hcp metallic silver, (11-20) in-plane biaxial strain of -1%
functional: GFN1-xTB (tight binding)
lowest zone-center optical phonon frequency (negative if imaginary): 66.50 cm^-1

rhombohedral titanium(IV) telluride [R3m, rhombohedral]
functional: r²SCAN+D3(BJ)
lowest zone-center optical phonon frequency (negative if imaginary): 74.29 cm^-1

tetragonal Ca6AgAuGa4 [I4/mmm, tetragonal]
functional: PET-OMat-S (machine-learned potential)
lowest zone-center optical phonon frequency (negative if imaginary): 36.56 cm^-1

B20 cobalt monosilicide [P213, cubic]
functional: PBEsol
lowest zone-center optical phonon frequency (negative if imaginary): 200.2 cm^-1

cubic CuZnGe [F-43m, cubic], at the lattice parameters of AuZnGe
functional: vdW-DF3-opt1
lowest zone-center optical phonon frequency (negative if imaginary): 84.50 cm^-1

cubic AuPdSb [P213, cubic]
functional: PBEsol
lowest zone-center optical phonon frequency (negative if imaginary): 19.22 cm^-1

cubic Ti3TaN [Pm-3m, cubic]
functional: HSE06
lowest zone-center optical phonon frequency (negative if imaginary): 184.7 cm^-1

tetragonal Ba2AgAu4As3 [P-4m2, tetragonal]
functional: PBEsol
lowest zone-center optical phonon frequency (negative if imaginary): -26.18 cm^-1

CaMnSi2O6 [R-3], -1% uniaxial strain along [11-20]
functional: PBEsol
lowest zone-center optical phonon frequency (negative if imaginary): 107.3 cm^-1

monoclinic Sc2HfO5 [C2/c, monoclinic]
functional: r²SCAN
lowest zone-center optical phonon frequency (negative if imaginary): 111.0 cm^-1
mean electronic dielectric constant ε∞: 4.259
static refractive index n(0) averaged over directions: 2.064

cubic Cs2NaRhCl6 [Fm-3m, cubic]
functional: PET-OMat-S (machine-learned potential)
lowest zone-center optical phonon frequency (negative if imaginary): 45.07 cm^-1

trigonal Ni2In2Sb [P-3m1, trigonal], at the lattice parameters of Au2In2Sb
functional: MACE-MPA-0 (machine-learned potential)
lowest zone-center optical phonon frequency (negative if imaginary): 17.44 cm^-1

rhombohedral Sn5Ge2Si3 [R3m, rhombohedral], at p = 2 GPa
functional: PBEsol
lowest zone-center optical phonon frequency (negative if imaginary): 25.07 cm^-1

tetragonal Ti3Pt4 [I4/mmm, tetragonal]
functional: r²SCAN
lowest zone-center optical phonon frequency (negative if imaginary): 62.83 cm^-1

SrBaSi [P42/mmc]
functional: r²SCAN
lowest zone-center optical phonon frequency (negative if imaginary): 32.67 cm^-1

orthorhombic aluminum(II) oxide [Imm2, orthorhombic]
functional: PET-OMAD-S (machine-learned potential)
lowest zone-center optical phonon frequency (negative if imaginary): 179.4 cm^-1